| compound | space group | case | theory | remark | lattice thermal conductivity at 200 K [W/(m K)] | lattice thermal conductivity at 400 K [W/(m K)] | lattice thermal conductivity at 600 K [W/(m K)] |
|---|---|---|---|---|---|---|---|
| rutile GeO2 | P4_2/mnm | B_{i}, charge state +3, free-carrier scattering neglected, defect concentration 1 × 10²⁰ cm⁻³, directionally averaged | HSE06 (partly with r²SCAN force constants) + T-matrix and Boltzmann transport | the same calculation in r2SCAN missed its lab check on dopants that give free carriers; the defect's scattering is probably a little low | 57.0 | 28.4 | 19.3 |